First-principles data

crystal  space group  method  closest V–Ni contact distance [Å]  d_NN(Ni–Ni) [Å]  closest Ni–Sn contact distance [Å]
V2Ni9Sn  P4/mmm  r²SCAN  2.44  2.47  2.53